{"compound": "InZnCa", "space_group": "P31m, trigonal", "system": "neutral In vacancy (V(In)) (next to 6 Ca and 3 Zn), calculated in a cell of 27 atoms", "method": "DFT-PBEsol", "density of states within about 0.4 eV of the Fermi energy [states/eV per atom]": 0.552}
{"compound": "Si3C2Ge", "space_group": "P-4m2", "system": "neutral F interstitial, 48-atom cell", "method": "vdW-DF2", "density of states within about 0.4 eV of the Fermi energy [states/eV per atom]": 0.161}
{"compound": "GaInCo2Ir2Hf2", "space_group": "P-4m2, tetragonal", "method": "DFT-r2SCAN", "density of states within about 0.4 eV of the Fermi energy [states/eV per atom]": 0.300, "spin polarization near EF [%]": 71.38, "maximum site-projected spin moment [μB]": 1.329}
{"compound": "CuAu6", "space_group": "P4/mmm, tetragonal", "system": "neutral Au vacancy (V(Au)) (8-fold site), calculated in a cell of 28 atoms", "method": "DFT-HSE06", "density of states within about 0.4 eV of the Fermi energy [states/eV per atom]": 0.227}
{"compound": "NaRhF6", "space_group": "Fm-3m", "system": "O substituting for F, 16.7% O", "method": "DFT (LDA)", "remark": "doubtful: the average over energy may be far from the value at the Fermi level itself, and can even change the other way", "density of states within about 0.4 eV of the Fermi energy [states/eV per atom]": 0.501}
{"compound": "Pt18Ge11As", "space_group": "Amm2, orthorhombic", "method": "r²SCAN+SOC", "density of states within about 0.4 eV of the Fermi energy [states/eV per atom]": 0.385}
{"compound": "Rh12Zr3Sc", "space_group": "P4/mmm, tetragonal", "method": "DFT-PBEsol", "density of states within about 0.4 eV of the Fermi energy [states/eV per atom]": 0.916}
{"compound": "Fe6Ge2P", "space_group": "P-62m", "system": "neutral Fe vacancy (13-fold site), 27-atom cell", "method": "DFT-HSE06", "density of states within about 0.4 eV of the Fermi energy [states/eV per atom]": 0.348, "spin polarization near EF [%]": -8.01, "total spin moment per cell [μB]": 39.87, "maximum site-projected spin moment [μB]": 2.981}
{"compound": "VAgSrTe3", "space_group": "P21/m, monoclinic", "system": "neutral vanadium-on-Ag antisite defect, calculated in a cell of 24 atoms", "method": "DFT-PBEsol", "density of states within about 0.4 eV of the Fermi energy [states/eV per atom]": 0.493, "spin polarization near EF [%]": 88.57, "total spin moment per cell [μB]": 12, "maximum site-projected spin moment [μB]": 2.304}
{"compound": "Ga5Co6Hf", "space_group": "Cmmm, orthorhombic", "method": "DFT-r2SCAN", "density of states within about 0.4 eV of the Fermi energy [states/eV per atom]": 0.474, "spin polarization near EF [%]": 12.56, "maximum site-projected spin moment [μB]": 0.682}
{"compound": "PtZrSi2", "space_group": "Cmcm, orthorhombic", "method": "r²SCAN+D3(BJ)-ATM+SOC", "density of states within about 0.4 eV of the Fermi energy [states/eV per atom]": 0.235}
{"compound": "NbTiSi2As2", "space_group": "P4mm, tetragonal", "system": "neutral As vacancy (V(As)) (next to 4 As, 4 Nb and 1 Ti), calculated in a cell of 24 atoms", "method": "DFT-PBEsol", "density of states within about 0.4 eV of the Fermi energy [states/eV per atom]": 0.408}
{"compound": "Fe4VTi3Ta4", "space_group": "P2/m, monoclinic", "method": "DFT-r2SCAN", "remark": "doubtful", "density of states within about 0.4 eV of the Fermi energy [states/eV per atom]": 0.724, "spin polarization near EF [%]": 30.60, "G_Hill [GPa]": 85.87, "aggregate Young's modulus Y (VRH) [GPa]": 220.1, "maximum site-projected spin moment [μB]": 1.991, "TaVFe–TaTiFe mixing energy (Imma endmembers as reference) [meV/atom]": -13.25}
{"compound": "K2IrF6 (potassium hexafluoroiridate(IV))", "space_group": "P-3m1, trigonal", "system": "neutral H in an interstitial position (H(i)), calculated in a cell of 27 atoms", "method": "DFT-PBEsol", "density of states within about 0.4 eV of the Fermi energy [states/eV per atom]": 0.544, "spin polarization near EF [%]": -42.58, "total spin moment per cell [μB]": 2, "maximum site-projected spin moment [μB]": 0.458}
{"compound": "Al9Cu4Pt2", "space_group": "R3, rhombohedral", "system": "Pb replacing Pt (Pb(Pt)) (site 2 of 2), 1-in-4 replacement", "method": "DFT-PBEsol", "density of states within about 0.4 eV of the Fermi energy [states/eV per atom]": 0.287}
{"compound": "Zr7C3N4", "space_group": "C2/m, monoclinic", "method": "DFT-r2SCAN", "density of states within about 0.4 eV of the Fermi energy [states/eV per atom]": 0.251}